Calculated properties

Within HSEsol, AgCuSn [I4mm, No. 107] is found to have a computed band-gap energy of 0.00 eV. PbSiO3 [Pm-3m] (-1.5% biaxial strain in the (001) plane) was studied in DFT-r2SCAN, where its density equals 9.315 g/cm3, its nearest-neighbor distance averaged over all atoms equals 1.991 Å, its shortest Si nearest-neighbour distance equals 1.827 Å, its first-shell Si bond distance (max.) equals 1.891 Å and its lattice strain Δd/d0 of the (001) planes equals 1.911 %. Measurements on unstrained PbSiO3 (alamosite, monoclinic, P2/c) find a density of 6.49 g/cm³. Within DFT-HSE06, Au2In [Cmcm, No. 63] is found to have a computed band-gap energy of 0.00 eV. F6MgTi [Fm-3m, No. 225] was studied in DFT-PBEsol (remark: doubtful), where its conduction-band effective mass equals 5.79 mₑ. Ba2IrNiO6 [Fm-3m, No. 225] (+2% isotropic strain within the (001) plane) was studied in DFT-HSE06 (remark: doubtful: two programs disagree under PBEsol), where its density equals 7.787 g/cm3, its nearest-neighbor distance averaged over all atoms equals 2.122 Å, its shortest O nearest-neighbour distance equals 1.913 Å, its first-shell O bond distance (max.) equals 2.159 Å and its lattice strain Δd/d0 of the (001) planes equals -1.750 %. Within DFT-r2SCAN, CdMg2Te4Zn [Pmm2, No. 25] is found to have a ⟨ε∞⟩ of 6.174 and a static refractive index n(0) averaged over directions of 2.485. Sb2Sc3Zr [P-4m2, No. 115] was studied in MS0, where its computed band-gap energy equals 0.00 eV. AuHfZr4 [P4/mmm, No. 123] was studied in DFT-PBEsol (remark: without LO-TO splitting), where its highest optical phonon frequency at Γ equals 186 cm⁻¹. F6HfV [Fm-3m, No. 225] (keeping the HfNbF6 lattice) was studied in DFT-PBEsol (remark: without LO-TO splitting), where its highest optical phonon frequency at Γ equals 578 cm⁻¹. Mo2NiRu3 [P-6m2, No. 187] was studied in DFT-HSE06, where its density of states within about 0.2 eV of the Fermi energy equals 0.587 states/eV per atom, its spin polarisation of the electronic states near the Fermi level equals 1.36 %, its GH equals 107.8 GPa, its Young's modulus (Voigt–Reuss–Hill average) equals 284.0 GPa, its single-crystal elastic constant C11 equals 439.4 GPa and its single-crystal elastic constant C12 equals 212.0 GPa. Within DFT-HSE06, cubic Al3Ti (+1% isotropic strain within the (001) plane) is found to have a computed band-gap energy of 0.00 eV. As measured, unstrained Al3Ti (phase not stated) has a band gap of 0 eV (metallic, no gap). Within DFT-PBEsol, Ga2SrY [Amm2, No. 38] is found to have a longitudinal sound velocity vl (polycrystalline) of 4.012 km s⁻¹, a polycrystalline shear wave velocity of 2.327 km s⁻¹ and a θD from the mean sound velocity of 258.0 K. C4NbTa5 [P4/m, No. 83] (external pressure of 1.5 GPa) was studied in DFT-r2SCAN (remark: without LO-TO splitting), where its highest optical phonon frequency at Γ equals 566 cm⁻¹. AuLaSeTe [R-3m, No. 166] was studied in DFT-r2SCAN, where its density equals 7.386 g/cm3, its nearest-neighbor distance averaged over all atoms equals 2.835 Å, its unit cell dimension a equals 4.728 Å, its c-axis length equals 37.80 Å and its Au-site bond length averaged over the 4 nearest neighbours equals 2.840 Å. Within DFT-PBEsol, C6N6Na2OsZn [Fm-3m, No. 225] is found to have a V/N of 18.3 Å^3/atom. Ba2O6SbTl [I4/m, No. 87] was studied in DFT-r2SCAN, where its E_form equals -2.11 eV per atom.